Calculations on a surface N atom (bonded to Si, and to Ta of the adsorbate; accepting an H bond from N; level with the adsorbate-free surface's top heavy atom) beside the adsorbed product of the step N-H* + TaCl5 → N-TaCl4* + HCl on (0001) face of beta-Si3N4 bearing 6.0 NH2 and 6.0 NH species per square nanometre (coverage 0.67 per nm²) with r²SCAN on r²SCAN+rVV10 geometries (remark: the product may have lower forms) yield a Bader charge of N (ground state) of -1.62 e and a Bader charge of N (with the core hole, counting its charge) of -1.33 e. With ωB97M-V//r²SCAN+rVV10, we obtain for the reaction Mg* + 2 Hdmae(g) → Mg vacancy holding 2 H + Mg(dmae)2(g) (dmae = 2-dimethylaminoethoxide) at a top Mg atom (originally bonded to 5 O) on bare MgO(100) (1.41 nm² cell) (remark: r2SCAN+rVV10 missed its lab check on which materials etch) an overall reaction energy per atom removed of 1.38 eV. Calculations on Pt_2/θ-TaN(0001):NH (1 ML, on the next N sites) (lowest flat-lying form) with DFT-PBEsol (remark: an idealized termination) yield a shortest Pt-Pt distance within the cluster of 2.45 Å, a shortest distance to a surface H atom of 1.81 Å, a net Bader charge on the cluster of -0.18 e, a net Hirshfeld spin moment on the cluster of 0.0 μB and an adhesion energy against the free cluster frozen in this shape (positive if bound) of 1.76 eV. With DFT-r2SCAN, we obtain for a Ga atom (bonded to 4 O; 3.68 Å from the defect) at an O vacancy holding one H (charge +1; as H on metal; the missing O was bonded to 1 Ga and 2 Zn; nearest metals Zn at 1.8 Å, Ga at 1.8 Å, Ga at 2.8 Å, Zn at 2.9 Å and Zn at 3.4 Å) in amorphous mixed oxide of indium, gallium and zinc in the atomic proportions 1:3:6 (remark: not checked against measurements; a learned potential made the glass; without the cell's charged background, about 0.2 eV higher per unit of positive charge; with the core hole its sign may differ) an initial-state Ga 1s binding-energy shift (relative to its element's mean in the defect-free film) of 0.35 eV and an initial-state Ga 1s binding-energy shift (relative to the same atom without the defect) of 0.00 eV. Calculations on the band of the Si-H stretch of SiH bonded to three Si (5 modes per cell) at the reacting site before the step Si-H* + MoOCl4 → Si-MoOCl3* + HCl on Si(100)-(2×1), with one H on each dimer atom (1.2 nm² cell) with rev-vdW-DF2 yield a harmonic wavenumber (intensity-weighted mean) of 2082 cm-1. Calculations on P42/nmc-phase HfO2 whose cation sites are 6.25% Mg and whose O sites are 3.12% vacant, the vacancies compensating the dopant (clamped to the polar phase's (111) plane at -2% biaxial strain, in its own lowest orientation, one quasi-random Hf30Mg2O62 cell) with DFT-PBEsol (remark: not checked against measurements; the tetragonal cell is distorted, and is tetragonal only on average) yield a mean optical permittivity of 4.87. With G0W0@r²SCAN + r²SCAN relaxation energies, we obtain for B_O in rutile GeO2 (remark: the host's gap may be too narrow; not converged with the cell's size; not checked against measurements) a transition level above valence band (+3/+1) of 3.32 eV. Calculations on SiHCl3* dissociation to SiHCl2* + Cl* over Si-precovered, Si-terminated tetragonal WSi2(112) (14.5 adatoms/nm²) (1.24 nm² cell) with rev-vdW-DF2 (remark: this method missed its lab check on clean surfaces' barriers; the surface itself rearranges; an adsorbed state may be short-lived; the search may have missed a lower arrangement of the layer; the saddle is mainly another motion than the bond's breaking) yield a reverse activation barrier from the separately adsorbed products of 1.76 eV. Calculations on the reaction NH3(g) + H* → NH2* + H2(g) (exchange with a surface group; the two bonds swap partners) at a surface Si atom on 2 × 1 H-covered (001) surface of cubic 3C-SiC (1.52 nm² cell) with HSE06-D3(BJ)//r²SCAN+rVV10 (remark: not checked against measurements) yield an activation barrier (from the adsorbed state) of 1.48 eV, a transition-state energy (relative to the separated reactants) of 1.24 eV, a reverse barrier (from the adsorbed products) of 1.60 eV and an overall barrier (largest rise from any state to a later one, desorption included) of 1.48 eV. With DFT-HSE06, we obtain for carbon interstitial near the heterointerface of an amorphous HfO2 film on amorphous InGaZn4O7 (1.1 Å into the amorphous InGaZn4O7 from interface 2, bonded to 3 O at charge +4, bonded to 1 In + 2 O at charge 0) (remark: one site in one model; the defect moves or rebonds away from this site; this method missed its lab check) an isotropic C-13 hyperfine coupling of the atom with the most spin (charge state +1) of 2.7 MHz. With DLPNO-CCSD(T)/CBS//B3LYP-D4 plus ωB97M-V/SMD solvation, we obtain for H3PO4-assisted hydrolysis of the Si–N bond in the silicon nitride cluster model Si(OH)3-NH2 in aqueous solution (3 further explicit waters, etchant at 1 mol/L, associative path) (remark: this method missed its lab check; the change with temperature is unreliable; another of the molecules may react from a side branch more easily; ωB97M-V's Si-N barriers are far below those from measured etch rates) a log10 of the Eyring rate per bond in s⁻¹ (80 °C, 1 mol/L of etchant) of 6.9. Calculations on an In atom (with a share of the trapped electrons; neighbours O at 2.16, 2.20, 2.21 and 2.39 Å; nearest metal Zn at 2.83 Å; 1.82 Å from the defect) at an O vacancy with one H 2.4 Å away (charge -1; as H on metal; the missing O was bonded to 2 In and 2 Zn; the metals nearest to the vacant site are In at 1.8 Å, Zn at 2.2 Å, In at 2.4 Å, Zn at 2.4 Å and Zn at 3.5 Å) in In-Zn-O in the amorphous phase (In:Zn at. ratio 1:2) with DFT-r2SCAN (remark: a learned potential made the glass; it may ionize in a larger cell; metals trap two of the electrons, and in HSE06 such forms are almost never as stable as charge +1) yield a gain of s electrons in the atom's sphere (relative to the same atom without the defect) of 0.16. Calculations on CH3CH2OH* → CH3CH2O* + H* on Mo(110) precovered with 1.8 CH2CHCHCH2/nm² (1.12 nm² cell) with rev-vdW-DF2 (remark: not checked against measurements; the layer has a lower arrangement that the search missed) yield a reaction energy (each species adsorbed separately) of -1.73 eV. Calculations on single-layer AlInS2Se with the α-In2Se3 structure, layer sequence S–Al–Se–In–S from the bottom (the polar form is the one with its fourfold metal below, uniform polarization reversal at fixed lattice) with DFT-PBEsol (remark: not checked against measurements) yield a switching barrier (from the polar form) of 23.30 meV per 5-atom cell and a switching barrier (back from the reversed form) of 50.52 meV per 5-atom cell. With DFT-HSE06, we obtain for a Si dangling bond (backed by three Si, a model of the Pb1 centre) with added S near the interface of Si4O5N2/Si(001) (1.1 Å into the Si from interface 2) (remark: one site in one model; the passivant also bonds to other atoms; this method missed its lab check) an isotropic S-33 hyperfine coupling of the atom with the most spin (charge state 0) of 6.4 MHz. With DD-RSH-CAM, we obtain for Ce_Ta in anosovite-type Ta3N5 (on the 4c site with 6 N neighbours at a mean 2.08 Å) (remark: this charge state isn't settled) a distance from the Ce atom to its nearest neighbour, N (charge +3) of 2.25 Å, a displacement of the Ce atom from the lattice site (charge +3) of 0.27 Å, a distance from the Ce atom to its nearest neighbour, N (charge -1) of 2.16 Å and a displacement of the Ce atom from the lattice site (charge -1) of 0.06 Å. With rev-vdW-DF2, we obtain for a bilayer of GaSe-type Ga2SSe (Se-Ga-Ga-S from the bottom) on HfS2 in AbC BccB stacking (sites lettered from the bottom, anions in capitals, strained to a common lattice) (remark: not checked against measurements) an electrostatic potential step (vacuum above minus below) of -215.9 mV, an interlayer shear mode of rigid layers of 11.8 cm-1 and an interlayer breathing mode of rigid layers of 29.1 cm-1. Calculations on the reaction Si-O + NH3 → Si-NH2 + H-O of one molecule with one Si-O bond in amorphous HfSiO4 network (at one 1.62 Å bond picked as typical, with the attacked Si bonded to 4 O, and the leaving O to 2 Si at an angle of 138° to the bond) with rev-vdW-DF2 on r²SCAN+rVV10 geometries (remark: barely checked against measurements; a learned potential made the glass; other bonds change too; probably about 0.2 eV too low, to judge by coupled cluster on molecules; the search is unsure in glasses with a metal) yield a transition-state energy (relative to the free gas and the empty glass) of 2.23 eV. With ωB97M-V/SMD//B3LYP-D4 with 12 explicit outer waters, we obtain for the acid dissociation [Au(C2H4NO2)(H2O)] ⇌ [Au(C2H4NO2)(OH)]⁻ + H⁺ in water (ligand, in any protonation state: glycinate) (remark: this method missed its lab check; the method's mean absolute error on like measurements is 1.6 log units) a pKa at 25 °C of 5.3 and a standard Gibbs energy of reaction at 25 °C of 30.4 kJ/mol. Calculations on an added Rh atom in a-Ta2O5 (charge 0, mean over cells) with r²SCAN+rVV10 on r²SCAN geometries (remark: not checked against measurements; a learned potential made the glass) yield a barrier to migrate 10 Å from its lowest site of 1.26 eV. With r²SCAN on HSE06 geometries, we obtain for the N_O–Sr_Zr center in monoclinic ZrO2 (space group P21/c) (charge +2, spin 1/2, on the O site with 3 Zr at a mean 2.09 Å, about C1 symmetry, nucleus: Sr with 7 O at 2.28 to 3.05 Å, part of the defect, 3.39 Å from the atom with the most spin) a quadrupole coupling eQVzz/h of ⁸⁷Sr of 134 MHz and a net spin on the atom (in its Voronoi cell) of 0.001 electrons. With r²SCAN+rVV10, we obtain for the etch step (*Ge)2GeCl2 → the surface without it + GeCl2(g) (GeCl2 leaving; once the site has reacted with 1 HCl) on Si0.5Ge0.5(100)-(2×1):Cl (one Cl per dimer atom) (at the Ge that starts bonded to Cl at 2.17, Cl at 2.18, Ge at 2.45 and Ge at 2.46 Å, whose 2.45 Å bond breaks, whose 2.46 Å bond breaks, 1.22 nm² cell) (remark: not checked against measurements; includes the strain of a crowded layer; one random arrangement of the alloy) a reaction energy (to the adsorbed products, before desorption) of 1.32 eV. With rev-vdW-DF2, we obtain for the band of the Hf-N stretch of N bonded to two C and Hf (mixed with the rock of CH3 bonded to N; 2 modes per cell) at the reacting site after the step N-H* + Hf(NMe2)4 → N-Hf(NMe2)3* + HNMe2 on AlN(10-10) with 1 ML NH2 atop surface Al and 1 ML H atop surface N (one per site) (0.9 nm² cell) (remark: not checked against measurements; the product may have lower forms) an infrared intensity (per cell, field normal to the surface) of 4.2 km/mol. Calculations on the aqueous cleavage of the Si-O bond of Si(OH)F2-OSiH3 (a cluster model of SiO2) by acid hydrolysis with H3O⁺ (1 further explicit water, etchant at 1 mol/L, an alternative to the lowest path found, associative path) with DLPNO-CCSD(T)/CBS//B3LYP-D4 plus ωB97M-V/SMD solvation (remark: this method missed its lab check; with so few waters the barrier may be far off) yield a Gibbs energy barrier at 25 °C (largest rise from the reactants or any minimum reached first) of 106.5 kJ/mol.